formula  symmetry  method  remark  result
V3W2Cr  Cmmm  r²SCAN  With all its spins parallel, the crystal lies 30 meV per spin above this order in r2SCAN, which is far less than in the model. So its spins don't follow the model, and none of these values can be relied on  AFM ordering temperature (TN) 417 K; T_ord (mean field) 724 K; Curie–Weiss θ -812 K; magnon energy bandwidth 571 meV; maximum magnon velocity 120 km/s; magnon velocity (minimum) 58 km/s
RbCrUO6  P21/c  r²SCAN+U  -  AFM ordering temperature (TN) 9.1 K; T_ord (mean field) 53 K; Curie–Weiss θ 39 K
Al4VO7  Cmcm  r²SCAN+U  -  AFM ordering temperature (TN) 1.3 K; T_ord (mean field) 4.0 K; Curie–Weiss θ -6.5 K; magnon energy bandwidth 0.67 meV; maximum magnon velocity 0.36 km/s
FeAlTeO6  P-31c  r²SCAN+U  -  AFM ordering temperature (TN) 62 K; T_ord (mean field) 79 K; Curie–Weiss θ -76 K; magnon energy bandwidth 8.2 meV; maximum magnon velocity 5.3 km/s; magnon velocity (minimum) 4.1 km/s